Calculated properties

amorphous ternary oxide containing gallium and zinc in a mole ratio of 1 to 2, Zn atom (neighbours O at 1.96, 2.06, 2.09 and 2.23 Å; nearest metal Zn at 2.72 Å; 5.21 Å from the defect) at an O vacancy holding one H (charge 0; as H on metal; the missing O was bonded to 2 Ga and 1 Zn; nearest metals Zn at 1.6 Å, Ga at 2.0 Å, Ga at 2.6 Å, Ga at 3.2 Å and Zn at 3.2 Å) / DFT (r2SCAN) (remark: not checked against measurements; a learned potential made the glass; it may ionize in a larger cell; the isotropic part lacks core polarization; this form is never the stable one in HSE06) / ⁶⁷Zn Fermi contact coupling constant 140 MHz / principal value of A(⁶⁷Zn) with the smallest magnitude 130 MHz / intermediate-magnitude principal component of the zinc-67 hyperfine interaction 133 MHz / ⁶⁷Zn hyperfine coupling A<sub>zz</sub> (largest-magnitude principal value) 158 MHz
amorphous ternary oxide containing gallium and zinc in a mole ratio of 2 to 1, Zn atom (neighbours O at 1.96, 1.98, 2.01 and 2.05 Å; nearest metal Ga at 2.71 Å; 6.53 Å from the defect) at an O vacancy holding one H (charge 0; as H on metal; the missing O was bonded to 2 Ga and 1 Zn; nearest metals Ga at 1.6 Å, Zn at 1.8 Å, Ga at 3.0 Å, Zn at 3.3 Å and Ga at 3.4 Å) / LAK on r2SCAN geometries (remark: not checked against measurements; a learned potential made the glass; the isotropic part lacks core polarization; this form is never the stable one in HSE06) / ⁶⁷Zn Fermi contact coupling constant 3.5 MHz / principal value of A(⁶⁷Zn) with the smallest magnitude 3.0 MHz / intermediate-magnitude principal component of the zinc-67 hyperfine interaction 3.7 MHz / ⁶⁷Zn hyperfine coupling A<sub>zz</sub> (largest-magnitude principal value) 3.9 MHz